compound & system & method & remark & result \\
\hline
clean TiN(100) & Cl atom (bonded to Ti of the surface) of the adsorbed product of the step SiMe3Cl → SiMe3* + Cl*, areal coverage of 0.86 per square nanometer & r2SCAN+rVV10 & the product may have lower forms & chlorine–titanium bond distance to the surface 2.39 angstrom; perpendicular height above the outermost heavy atom of the adsorbate-free substrate 2.4 angstrom \\
hydroxyl-covered MgO(111) bearing 13.1 bridge-bonded OH per nm² & Cl atom (bonded to Ti; accepting an H bond from O; one of 4 alike) of intact adsorbed TiCl4, areal coverage of 1.09 per square nanometer & r2SCAN+rVV10 & a bond of the surface opens & interatomic distance between bonded Cl and Ti atoms 2.31 angstrom; H···A hydrogen-bond length (accepted from O) 2.13 angstrom; perpendicular height above the outermost heavy atom of the adsorbate-free substrate 2.9 angstrom \\